amorphous InGaZnO4 with a low mass density of 5.53 g cm⁻³, O atom (bonded to 1 In, 2 Ga and 1 Zn; 2.48 Å from the defect) at interstitial H (charge +1; as a hydroxyl; nearest metals Zn at 2.4 Å, Ga at 2.7 Å, Zn at 2.8 Å, Ga at 2.8 Å and Zn at 2.9 Å) | r2SCAN (remark: not checked against measurements; a learned potential made the glass; without the cell's charged background, about 0.2 eV higher per unit of positive charge; with the core hole its sign may differ) | initial-state O 1s core-level binding energy shift relative to the O average in the defect-free film: 0.56 eV | initial-state contribution to the O 1s binding energy shift, referenced to the same atom with no defect present: 0.41 eV
NH2/NH-terminated β-Si3N4(0001) (6.0 NH2 nm⁻², 6.0 NH nm⁻²), band of the Hf-N stretch of NH2 bonded to Hf (the lower in wavenumber of 2 such; one mode per cell) at the reacting site before the step N-HfCl(NH2)2* + NH3 → N-Hf(NH2)3* + HCl (earlier: HfCl4 binds at N-H and loses Cl as HCl, then NH3 replaces the grafted group's Cl with NH2, releasing HCl (twice)), computational cell 1.5 nm² in area | PBEsol (remark: such values missed their lab check in r2SCAN+rVV10; less sure, as it couples to atoms that were held) | harmonic wavenumber: 470 cm⁻¹
SiH3Cl adsorbate on the Co/Si-terminated CoSi(100) surface carrying 1.9 C2H5C5H4 per nm², slab area 1.56 × 10⁻¹⁴ cm² per cell | r²SCAN+rVV10//rev-vdW-DF2 (remark: the same calculation in rev-vdW-DF2 missed its lab check on clean surfaces; it may split as it lands; the slab's lower magnetic state isn't used) | binding energy to the surface (negative if bound): -1.80 eV
disilicon dinitride oxide (space group Cmc21), F-on-O substitution, total magnetization (μB): 1 for q = 0, 0 for q = -1, metastable minimum for q = -1 | r2SCAN (remark: one charge is never the lowest (negative U); such barriers missed their lab check, and real ones can be far lower) | classical electron-capture energy barrier from the crossing of the configuration-coordinate curves, initial charge 0: 0.01 eV | electron capture barrier from Marcus theory (initial charge state 0): 0.01 eV | classical activation energy for hole capture at charge -1, from the CC diagram: 1.58 eV | Marcus hole-capture barrier, q = -1: 1.22 eV
first intermediate of Ge–Si bond scission in Ge(SiH3)(OH)2-SiH3 (SiGe cluster model) by HF in water, 6 further explicit waters, etchant at 1 mol/L, associative path; at this point: adduct | B3LYP-D4/C-PCM | r(Ge–Si_leaving): 2.384 Å | germanium–fluorine distance in the new bond: 2.337 Å | new bond–leaving group bond angle: 75 deg
gaseous CoMe(CO)3, name: tricarbonyl(methyl)cobalt | G0W0@ωB97X-D3(BJ)//ωB97X-D3(BJ) (remark: not checked against measurements; a ground state's spin is unsure) | binding energy of occupied level 13, counted from the highest, with levels of like energy grouped: 19.2 eV | binding energy of occupied level 14, counted from the highest, with levels of like energy grouped: 19.6 eV | binding energy of occupied level 15, counted from the highest, with levels of like energy grouped: 21.7 eV | binding energy of occupied level 16, counted from the highest, with levels of like energy grouped: 35.2 eV
the gas-phase protolysis WO2Cl2 + HBr → WO2BrCl + HCl | CCSD(T)//ωB97X-D3(BJ) (remark: the same calculation in ωB97M-V missed its lab check on activation energies; its basis overbinds saddles with such heavy atoms, so the barrier is probably too low) | activation enthalpy at 298 K relative to the separated reactants on the singlet surface: 47.1 kJ mol⁻¹
iridium (space group Fm-3m), Pt randomly substituted for Ir, concentration of 5.8 per 100 host sites, no thermal vibrations, isotropic average | PBEsol + Kubo-Greenwood (remark: spin-orbit coupling, which is left out, would probably raise it) | residual resistivity ρ_0: 3.5 μΩ-cm | residual electrical resistivity normalized by defect concentration: 0.61 μΩ cm per % of sites
amorphous-phase Ga2O3, O atom (bonded to 3 Ga; 2.70 Å from the defect) at an O vacancy (charge 0; the missing O was bonded to 3 Ga; nearest metals Ga at 1.4 Å, Ga at 1.7 Å, Ga at 2.3 Å, Ga at 3.3 Å and Ga at 3.4 Å) | r2SCAN (remark: not checked against measurements; a learned potential made the glass; includes a lasting rearrangement of the glass; with the core hole its sign may differ) | initial-state O 1s core-level binding energy shift relative to the O average in the defect-free film: -0.10 eV | initial-state contribution to the O 1s binding energy shift, referenced to the same atom with no defect present: -0.01 eV
4H-SiC(11-20) slab with the remaining surface sites capped by H atoms, reaction SiH2(g) + CH3* → CH2(SiH3)* (insertion in a surface bond) at a surface Si atom, H adsorbed on a neighboring C atom, simulation cell of 1.07 nm² | r²SCAN+rVV10 | product bond length r(Si–C) for the newly formed bond: 1.87 Å | product bond length r(Si–H) for the newly formed bond: 1.48 Å
clean InP(110) surface, surface In atom (bonded to 3 P, and to O of the adsorbate; 0.4 Å below the adsorbate-free surface's top heavy atom) beside intact adsorbed RuO4, adsorption density 0.68 nm⁻² | r²SCAN on r²SCAN+rVV10 geometries (remark: partly dissociated, with a bond stretched by over 18%; at best metastable, as a reacted form is lower) | ground-state Bader charge of In: 1.08 e | final-state partial charge on In from Bader analysis, including the charge of the core hole: 1.27 e
AlH(CH3)2* ⟶ AlH(CH3)* + CH3* on Al/Rh-terminated RhAl(110) with a CH2CHCH2 areal density of 3.0 per nm², slab area 1.01 × 10⁻¹⁴ cm² per cell | RPBE//rev-vdW-DF2 (remark: this method puts whole depositions too far uphill) | ΔE_rxn (species adsorbed separately): -0.05 eV
the reaction OH* → H* + O* on Co/Si-terminated CoSi2(110) | RPBE//rev-vdW-DF2 (remark: not checked against measurements) | ΔE_rxn (species adsorbed separately): -0.51 eV
6-coordinate surface site on α-AlF3(01-12), reaction Al(CH3)3* → Al vacancy + Al(CH3)3(g) at a top Al atom (originally bonded to 6 F), periodic surface cell, 1.92 nm² in area | r²SCAN+rVV10 (remark: not checked against measurements) | E_des of the etch product: 3.58 eV
Al(EtCp)I2 adsorbed on Al-terminated Ni2Al3(10-11) | rev-vdW-DF2 (remark: an adsorbate's ring lies on the surface, and has nearly left its metal; some starts fell apart, so it may be short-lived) | change in zero-point vibrational energy (ZPVE) upon adsorption: -0.09 eV | net atoms-in-molecules (AIM) charge of the adsorbate: -2.27 e | adsorption-induced work function shift Δφ for a surface area of 1.93 nm² per adsorbate: 0.01 eV | top harmonic vibrational frequency of the adsorbed species: 3033 cm⁻¹
CH3CH2C on Al-terminated D0₂₃-ZrAl3(110) | RPBE//rev-vdW-DF2 (remark: the same calculation in rev-vdW-DF2 missed its lab check) | E_f (vs. CH4(g), H2(g)): 3.35 eV
selenium diffusion along the CSL heterointerface of Rh(111) and Al-terminated α-phase Al2O3(0001), 3:1 lattice match, 30° rotation, strains of -2.2% and -2.2% in Al2O3 | r2SCAN (remark: this method missed its lab check; an idealized interface; the cell's two interfaces act on each other across the thin layer) | activation enthalpy of diffusion in the [-101] direction, including any defect formation enthalpy: 1.81 eV | activation enthalpy of diffusion in the [1-21] direction, including any defect formation enthalpy: 1.81 eV | activation energy in the easiest direction minus the bulk value: -0.81 eV | Q_gb − Q_v + E_seg (minimum over directions, E_seg < 0 for segregation): -1.75 eV
W(CH3)6* on Si-terminated tetragonal WSi2(112) with W* preadsorbed at 18.5 nm⁻², slab area 1.24 × 10⁻¹⁴ cm² per cell | rev-vdW-DF2 (remark: this method missed its lab check on clean surfaces; an adsorbed state may be short-lived; it may split as it lands; the layer is metastable; it binds differently on the clean surface) | E_ads − E_ads(clean surface), positive if weaker: -3.76 eV
the reactant complex of the gas-phase ligand exchange WOF4 + SiH2Cl2 → WH(O)F3 + SiHCl2F, singlet | PW6B95-D3(BJ)//ωB97X-D3(BJ) (remark: not checked against measurements) | enthalpy relative to the separated reactants at 298 K: -28.8 kJ mol⁻¹
gallium mononitride, Pb-on-Ga substitution, charge 0, spin 1/2, about C3v symmetry, nucleus: Ga with 4 N at 1.93 to 1.96 Å, 5.26 Å from the atom with the most spin, mean of 3 alike | PBEsol on HSE06 geometries | ⁶⁹Ga quadrupole coupling constant: 5.60 MHz | local spin population from Voronoi analysis: 0.004 electrons
gaseous CoCp(CNMe), name: (cyclopentadienyl)(methyl isocyanide)cobalt | G0W0@ωB97X-D3(BJ)//ωB97X-D3(BJ) (remark: not checked against measurements) | binding energy of occupied level 25, counted from the highest, with levels of like energy grouped: 29.9 eV
Ti5Si3 (space group P63/mcm), interstitial N next to a vacancy of Ti, vacancy on the 4d Ti site | PBEsol (remark: not checked against measurements; a lower pair with a displaced host atom isn't counted; only metastable, as the same atoms are lower as a pair) | formation energy relative to the most stable N site in the extreme Ti-rich limit, where a native defect has zero formation energy: 7.16 eV | formation energy relative to the most stable N site in the extreme Si-rich limit, where a native defect has zero formation energy: 5.74 eV | ΔE_f relative to the most stable N site (midpoint chemical potentials): 6.45 eV
Sc-doped layered hexagonal ZnO with charge-compensating cation vacancies (Sc on 12.5%, vacancies on 6.25% of cation sites), layers held flat, zero stress, one Zn39Sc6O48 special quasirandom structure (SQS) | r²SCAN+rVV10 | ECN of Zn: 4.2 | average bond length of Zn: 2.013 Å | ECN of Sc: 4.6 | average bond length of Sc: 2.023 Å | ECN of O: 4.1 | average bond length of O: 2.016 Å
ZrO2, polar orthorhombic Pca21 structure, O sublattice 1.56% vacant with no charge compensation, (001) film, +2% biaxial strain, Zr32O63 supercell, uniform polarization reversal via the tetragonal phase | r²SCAN+rVV10 | average volume per cation in the transition-state structure: 34.96 Å^3 | computed energy gap (at the transition state): 1.62 eV
tetragonal barium metatitanate (space group P4mm), Rh-on-Ti substitution | HSE06 (remark: the perfect host is probably unstable at 0 K; less sure for a partly filled d or f shell; a charge may not be stable; the host's gap is unsure) | (-3/-2) thermodynamic transition level below the conduction band edge: 0.02 eV
bilayer of H-WSeTe (Se-W-Te from the bottom) on H-WSeTe (Te-W-Se from the bottom) in AbA BaB stacking, bottom-up stacking notation, uppercase anions | HSE06 on r²SCAN+rVV10 geometries (remark: not checked against measurements) | valence-band maximum (VBM) at Γ vs. vacuum above the slab: -4.479 eV | layer 1 character of the valence-band maximum (bottom layer = 1): 50 % | layer 2 character of the valence-band maximum (bottom layer = 1): 50 % | CBM at K vs. vacuum (top surface): -3.103 eV | CBM weight on layer 1 from the bottom: 50 % | CBM weight on layer 2 from the bottom: 50 %
S vacancy near the interface of amorphous HfO2 on one-layer MoS2, in monolayer MoS2, 1.5 Å from interface 1, coordinated by 3 Mo | HISS (remark: one site in one model; a nearby site is lower; a lower state of another sort isn't counted; a broken-symmetry spin state; the same calculation in HSE06 missed its lab check) | defect level (0/-1) above the valence band edge of monolayer MoS2: 1.18 eV | defect level (-1/-2) above the valence band edge of monolayer MoS2: 1.91 eV
Pca2_1 ZrO2 (011) slab in vacuum (12 cation layers), polar along c, both faces bare | LDA on r²SCAN+rVV10 geometries (remark: not checked against measurements; includes the effect of the field from its faces' net charge; it may have no barrier to the lower form; only metastable) | slab energy in excess of the bulk crystal divided by the total area of both surfaces: 2.042 J/m2 | energy measured from that of the bulk P21/c monoclinic structure: 441.9 meV per cation
HfF4 + SiCl3 → HfF3 + SiCl3F (abstraction, gas phase) | CCSD(T)//ωB97X-D3(BJ) (remark: the same calculation in ωB97M-V missed its lab check on transition metals' reaction enthalpies; strong spin-orbit coupling is left out) | enthalpy change of the reaction at 298 K: 17.0 kJ mol⁻¹
adsorbed Ru(acac)2(CO)2 → adsorbed Ru(acac)(CO)2 + adsorbed acac on Ru(0001) pre-covered by CH3 at 5.0 nm⁻², 1.59 nm² cell, acac: acetylacetonate | harmonic transition-state theory on RPBE//rev-vdW-DF2 (remark: may be too fast, as any rise to the separated fragments isn't counted; the reactant is unbound in this method, so this means little) | log₁₀ of the forward rate constant k_f (s⁻¹) at 200 °C: 1.3 | log₁₀ of the forward rate constant k_f (s⁻¹) at 300 °C: 3.5 | log₁₀ of the forward rate constant k_f (s⁻¹) at 400 °C: 5.1
dissociation CH3* → CH2* + H* on the mixed Ni/Si-terminated NiSi(111) surface precovered with 5.2 CH3 per nm², slab area 1.16 × 10⁻¹⁴ cm² per cell | harmonic transition-state theory on optB88-vdW//rev-vdW-DF2 (remark: the same calculation in rev-vdW-DF2 missed its lab check on clean surfaces' barriers; the layer rearranges into a higher form than its reference, and a lower one may exist) | base-10 logarithm of the per-site reverse rate constant in s⁻¹ at 300 °C and unit coverages: 9.6
interstitial H in amorphous In-Ga-Zn-O with an In:Ga:Zn atomic ratio of 1:3:6, 154-atom supercell, sample 7, E_F at the CBM, referenced to ½H2 | HISS (remark: a learned potential made the glass; the activation energy is too high, to judge by measurements) | E_f + E_m (lowest formation energy, long-range migration barrier), q = +1: 0.95 eV